Simulation summary

At the r2SCAN on r2SCAN+rVV10 geometries level, an unsupported 8-cation-layer HfO2 (101) slab cleaved from the centrosymmetric orthorhombic Pbcn phase (H2O adsorbed on both surfaces at 3 per 41 Å² each, indexed to lattice parameters 4.9, 5.7 and 5.2 Å) (remark: the same calculation in r2SCAN+rVV10 missed its lab check; the bare film is only metastable) shows an energy change from the bare film (per H2O taken up, negative if favorable) of -1.568 eV. At the r2SCAN on r2SCAN+rVV10 geometries level, a free-standing (010) slab of polar orthorhombic (Pca21) Hf0.5Zr0.5O2 with 6 cation layers (c as the polar axis, Hf layers alternating with Zr layers, each surface carrying 1 adsorbed HCl per 27 Å²) (remark: not checked against measurements; the bare film is only metastable) shows an energy change from the bare film (per HCl taken up, negative if favorable) of -2.026 eV. At the r2SCAN on r2SCAN+rVV10 geometries level, a free-standing (001) slab of polar orthorhombic (Pca21) ZrO2 with 6 cation layers (polar axis: c, cell area: 27 Å², HF uptake: 1 per face per cell, face labels: as-cut polarization) (remark: not checked against measurements; the film left that phase as it relaxed, and what it became depends on the search; rough, as the bare film leaves this phase) shows an energy change from the bare film (per HF taken up, negative if favorable) of -2.339 eV.